First-principles data

## AgIr₂CuAl₄ (P4mm, No. 99)
r²SCAN results
electrical resistivity at 300 K: 14 μΩ-cm

## Au₂In (I4/mmm, No. 139)
HSE06 results
remark: doubtful: it includes the strain energy of another functional's geometry
formation enthalpy: -0.2 eV/atom

## chalcopyrite ZnSnP₂ (I4̄2d, No. 122), +0.8% [001] uniaxial strain
PBEsol results
ΔE vs. the undeformed cell: 0.332 meV/atom
longitudinal stress in uniaxial tension (+) or compression (−): 0.601 GPa

## AgMnAlTe₃ (P1, No. 1)
optB86b-vdW results
maximum site-projected spin moment: 4.110 Bohr magnetons

## Mg₃Zn₃S₂Te₃Se (Cm, No. 8), -1% [010] uniaxial strain
N12-SX results
theoretical direct gap Eg,dir: 2.530 eV

## LaIr₂In₂ (I4/mmm, No. 139)
PBEsol results
Drude plasma energy ħω_p averaged over directions: 4.206 eV
intraband plasma energy for polarisation parallel to the basal plane: 3.415 eV
Drude plasma frequency for light polarized along c: 5.454 eV
directionally averaged resistivity–mean free path product: 15.47 10⁻¹⁶ Ω m²
in-plane ρλ product: 22.73 10⁻¹⁶ Ω m²
ρλ along the c-axis: 9.441 10⁻¹⁶ Ω m²

## ordered Sn₀.₁₂₅Ge₀.₈₇₅ (Pmm2, No. 25)
PBEsol results
electronic density of states near the Fermi level (within about 0.2 eV): 0.042 states/eV per atom

## ScZrRh₂ (Fm3̄m, No. 225)
LDA results
electronic density of states near the Fermi level (within about 0.2 eV): 0.755 states/eV per atom
average Fermi velocity: 4.300 10⁵ m/s